First-principles data

Rb3K2NaI6 in No. 12 was studied in r²SCAN+rVV10, where its theoretical least direct gap with spin-orbit coupling equals 4.07 eV. Within r²SCAN+rVV10, Cs2Th2S5 in Cmce is found to have a theoretical least direct gap with spin-orbit coupling of 1.40 eV. Within r²SCAN+rVV10, AuCN in No. 183 is found to have a theoretical least direct gap with spin-orbit coupling of 1.17 eV. Within r2SCAN, Tl2AgAl3F12 in R-3m is found to have a theoretical least direct gap with spin-orbit coupling of 3.91 eV. BiGa2AlS6 in No. 15 was studied in r2SCAN, where its theoretical least direct gap with spin-orbit coupling equals 1.52 eV. Within r2SCAN, NaIrPbH6 in F-43m is found to have a theoretical least direct gap with spin-orbit coupling of 2.27 eV. C10H16Cl3N5Os in No. 15 was studied in r²SCAN+rVV10, where its theoretical least direct gap with spin-orbit coupling equals 2.02 eV. Within r2SCAN, RaCN2 in No. 166 is found to have a theoretical least direct gap with spin-orbit coupling of 3.77 eV. Within r2SCAN, PbHg2O4 in C2/m is found to have a theoretical least direct gap with spin-orbit coupling of 0.79 eV. BiTaF8 in No. 11 was studied in r²SCAN+rVV10, where its theoretical least direct gap with spin-orbit coupling equals 4.82 eV. Within r2SCAN, PbLaO2Cl in P21/m is found to have a theoretical least direct gap with spin-orbit coupling of 3.61 eV. Ca8AuBi5 in I-4 was studied in r²SCAN+rVV10, where its theoretical least direct gap with spin-orbit coupling equals 0.51 eV.